Br-covered Nb(110) (0.8 Br atoms per nm² on the terrace), etch step *NbBr + *Br → NbBr2(g) (the Nb is an adatom, and takes Br from the terrace), cell area 1.23 nm² | rev-vdW-DF2//r2SCAN+rVV10 (remark: not checked against measurements) | reverse barrier height referenced to the adsorbed products: 0.30 eV
α-cristobalite SiO2(101) with 4.9 F per nm², ligand transfer F* + AlCl(CH3)2 → Cl* + AlF(CH3)2, which hands Cl to a top Si atom (originally bonded to 3 O and 1 F), 1.63 nm² cell | HSE06-D3(BJ)//r2SCAN+rVV10 (remark: r2SCAN+rVV10 missed its lab check on barriers; a higher saddle may lie on the way; the by-product is still bonded; the saddle covers only part of the step) | reverse barrier height referenced to the adsorbed products: 0.15 eV
(2×1) Si(100) with H on every dimer atom, one each, etch step (*Ge)2(*GeH)SiF + HF(g) + H2O(g) → (*Ge)(*GeH)SiF2 + *GeH + H2O(g) (HF breaking the Si-Ge back bond, with H2O as the proton's relay; Ge in place of three of the site's Si neighbours), cell area 1.18 nm² | HSE06-D3(BJ)//r2SCAN+rVV10 (remark: r2SCAN+rVV10 missed its lab check on barriers; a higher saddle may lie on the way; the saddle covers only a later part of the step; the saddle covers only part of the step) | reverse barrier height referenced to the adsorbed products: 1.26 eV
Si DB (Si_3 back-bonded) near SiO2/Si0.75Ge0.25(001), with Si0.75Ge0.25 strained to Si, 0.8 Å into the Si0.75Ge0.25 from interface 2, total charge 0, reaction: Si• + NH3 → Si-NH2 + H | LC-ωPBE (remark: one path at one site in one model; the bonds that change differ from those named; the released atom ends up bonded, not free; the products have a lower arrangement; not checked against measurements) | reverse barrier: 0.96 eV | energy of the final state relative to the initial state: 0.69 eV
an O vacancy near the interface of amorphous Al2O3 on amorphous InGa3Zn2O8, 0.7 Å into the amorphous Al2O3 from interface 1, total charge 0, reaction: the O vacancy + H2 → 2 H on its cations | HISS (remark: one path at one site in one model; not checked against measurements) | reverse barrier: 2.37 eV
hydroxylated bixbyite In2O3(111), with 3.4 bridging OH per nm², reaction O-H* + HfCl4 → O-HfCl3* + HCl (first ligand exchange), 1.78 nm² cell | RPBE//r2SCAN+rVV10 (remark: r2SCAN+rVV10 missed its lab check on barriers; other bonds change too; the saddle may be that of another motion) | Eb,rev referenced to the adsorbed products: 0.07 eV | energetic span δE, max(Ej − Ei) with state j after state i, desorption included: 1.14 eV
Si_3≡C• defect near the interface of SiO2 on the polar faces of 4H-SiC, 0.8 Å into the 4H-SiC from interface 2, the C face, (000-1), of 4H-SiC against SiO2, total charge 0, reaction: C-F + H2O → C-OH + HF | r2SCAN (remark: one path at one site in one model; an end point may not be fully relaxed; not checked against measurements) | reverse barrier: 3.84 eV
bare (0001) surface of α-Al2O3, etch step CCl4(g) → CCl3 (near the surface, with no covalent bond to it) + Cl (on 1 Al), where the CCl3 is held as a cation (CCl4 breaking its C-Cl bond), cell area 1.37 nm² | rev-vdW-DF2//r2SCAN+rVV10 (remark: not checked against measurements; the product is barely a minimum) | reverse barrier: 0.00 eV
GaN(0001) with a mixed termination of 75% Ga–NH2 and 25% Ga–NH3, etch step *Ga + *NH2 + HF(g) → *Ga-F + NH3(g) (HF turning NH2 into NH3), cell area 1.05 nm² | HSE06-D3(BJ)//r2SCAN+rVV10 (remark: not checked against measurements; a barrierless path may exist; a higher saddle may lie on the way; the polar slab has an unscreened field; the saddle covers only a later part of the step; the saddle covers only part of the step) | reverse barrier height referenced to the adsorbed products: 0.26 eV
(0001) surface of AlN with 3/4 of the first-layer aluminum atoms bonded to NH2 and 1/4 to NH3, etch step *Al + *NH2 + HI(g) → *Al-I + NH3(g) (HI turning NH2 into NH3), in-plane cell area of 1.00 nm² | r2SCAN+rVV10 (remark: not checked against measurements; a higher saddle may lie on the way; the polar slab has an unscreened field; the saddle covers only a later part of the step; the saddle covers only part of the step; the saddle may be that of another motion) | reverse activation barrier with respect to the adsorbed final state: 0.25 eV
TiO2 termination of the clean tetragonal SrTiO3(001) surface, etch step *TiF2 + HF(g) → *TiF2-F + H (on 1 O) (HF splitting its H-F bond; once the site has reacted with 2 HF), cell area 1.21 nm² | r2SCAN+rVV10 (remark: not checked against measurements; a barrierless path may exist; a lower path may exist; other bonds change too; the product isn't quite the equation's; the reference surface relaxed to a lower form) | reverse barrier: 1.53 eV
Ga DB (As_2O back-bonded) near Al2O3/In0.5Ga0.5As(001) with cation termination, 0.5 Å into the In0.5Ga0.5As from interface 2, the lower cation-terminated (001) face of In0.5Ga0.5As against Al2O3, total charge 0, reaction: Ga-H + H2O → Ga-OH + H2 | RPBE (remark: one path at one site in one model; an end point may not be fully relaxed; more than one step, with one saddle converged; the path dips below its end; the products have a lower arrangement; not checked against measurements) | reverse barrier: 0.39 eV
oxygen vacancy near the interface of silicon (001) with SiO2, 0.0 Å into the Si from interface 1, total charge 0, reaction: Si-Si + H2 → Si-H + H-Si | r2SCAN+rVV10 (remark: one path at one site in one model; the products have a lower arrangement; not checked against measurements) | reverse barrier: 1.62 eV
β-Si3N4(0001) with NH2 and NH coverages of 6.0 and 6.0 nm⁻², etch step (*N)2(*NH)SiCl + H2O(g) → (*N)2SiCl(OH)···*NH2 (H2O adding across the Si-N back bond (to *NH)), in-plane cell area of 1.50 nm² | HSE06-D3(BJ)//r2SCAN+rVV10 with a CCSD(T) cluster correction (remark: r2SCAN+rVV10 missed its lab check on barriers; other bonds change too; the product isn't quite the equation's) | reverse barrier: 2.59 eV
otherwise H-covered Ge(001)-2×1, reaction SiH3* + H* → SiH2* + H2(g) (elimination from an adsorbed fragment; the group's H leaves with the other site's H) at neighbouring atoms of two dimers in one row (Ge-SiH3 and Ge-H), 2.56 nm² cell | HSE06-D3(BJ)//r2SCAN+rVV10 (remark: not checked against measurements; may be too high, as the path was followed without spin; the path's product lies well above the lowest) | Eb,rev referenced to the adsorbed products: 0.39 eV
a-ZrO2/a-SiO2 interface with a nearby oxygen vacancy, 2.7 Å into the amorphous ZrO2 from interface 1, total charge +1, reaction: H in the O vacancy → the vacancy + H on a nearby anion | HSE06 (remark: one path at one site in one model; the products have a lower arrangement; not checked against measurements) | reverse barrier: 0.34 eV | energy of the final state relative to the initial state: 2.46 eV
otherwise H-covered Ge(001)-2×1, reaction Ge2H6(g) → GeH3* + GeH3* (dissociative adsorption; GeH3 goes to the Ge atom and GeH3 to the Si atom) at the two atoms of one dimer (bare Ge and bare Si), 2.56 nm² cell | HSE06-D3(BJ)//r2SCAN+rVV10 with a ωB97M-V cluster correction (remark: r2SCAN+rVV10 missed its lab check on barriers; other bonds change too; the product isn't quite the equation's) | reverse barrier: 1.46 eV
V_O near the a-Al2O3/bixbyite-In2O3(001) interface, 5.1 Å into the amorphous Al2O3 from interface 2, total charge +1, reaction: H in the O vacancy → the vacancy + H on a nearby anion | HISS (remark: one path at one site in one model; the products have a lower arrangement; not checked against measurements) | reverse barrier: 0.05 eV | energy of the final state relative to the initial state: 2.64 eV
amorphous InGaZnO4 slab with an areal density of 6.9 OH per nm², etch step *Ga + *OH + HF(g) + NH3(g) → *Ga-F + H2O(g) + NH3(g) (HF turning OH into H2O, with NH3 as the proton's relay, with its F going to Ga), cell area 1.16 nm² | HSE06-D3(BJ)//r2SCAN+rVV10 (remark: not checked against measurements; a higher saddle may lie on the way; one patch of a glass that a learned potential made; the product is barely a minimum; the saddle covers only a later part of the step; the saddle covers only part of the step; the surface is metastable, as it has a lower form) | reverse barrier height referenced to the adsorbed products: 0.02 eV
regular Ga-O bond near the a-HfO2/a-InGa3Zn2O8 interface, 2.2 Å into the amorphous InGa3Zn2O8 from interface 1, total charge 0, reaction: Ga-O + NH3 → Ga-NH2 + H-O | HISS (remark: one path at one site in one model; an end point may not be fully relaxed; the end is hardly a minimum; more than one step, with one saddle converged; the products have a lower arrangement; not checked against measurements) | reverse barrier: 0.02 eV
a-Al2O3/a-InGaZnO4 interface with a nearby oxygen vacancy, 1.5 Å into the amorphous InGaZnO4 from interface 1, total charge +2, reaction: H in the O vacancy + H on a nearby anion → the vacancy + H2 | HSE06 (remark: one path at one site in one model; the products have a lower arrangement; not checked against measurements) | reverse barrier: 0.08 eV | energy of the final state relative to the initial state: 1.31 eV
a-ZrO2/a-Al2O3 interface with a nearby oxygen vacancy, 1.9 Å into the amorphous Al2O3 from interface 1, total charge +1, reaction: H in the O vacancy → the vacancy + H on a nearby anion | HSE06 (remark: one path at one site in one model; the products have a lower arrangement; not checked against measurements) | reverse barrier: 1.23 eV
O_3≡Ge• center near the Ge(001)/nitrided GeO2 interface, 5.1 Å into the amorphous GeO2 from interface 1, total charge 0, reaction: Ge• + H2 → Ge-H + H | HSE06 (remark: one path at one site in one model; the end was held apart, and is no minimum; a doubtful saddle; no saddle lies above both ends; not checked against measurements) | reverse barrier: 0.00 eV
Si(001)-2x1:H containing one P atom in the subsurface position right below the reaction site, reaction BH3(g) + H* → BH2* + H2(g) (exchange with a surface group; the two bonds swap partners) at a surface Si atom, surface supercell of 2.36 nm² | RPBE//r2SCAN+rVV10 (remark: not checked against measurements; a higher saddle may lie on the way; a state may be no true minimum; the saddle covers only a later part of the step) | Eb,rev referenced to the adsorbed products: 0.23 eV